{"compound": "Os4TcNb4Y", "space_group": "P4/mmm, No. 123", "method": "r2SCAN", "logarithmic mean energy of the phonons that couple in r2SCAN [meV]": 14.4, "London penetration depth without defects in r2SCAN [nm]": 62, "coherence length without defects in r2SCAN [nm]": 185, "spread of the superconducting gap over the Fermi surface in r2SCAN [%]": 107, "product of λ and the phonons' mean square energy in r2SCAN [meV²]": 162}
{"compound": "HfCuLiS3", "space_group": "Cmc2_1, No. 36", "method": "r2SCAN", "formation energy [eV/atom]": -1.4}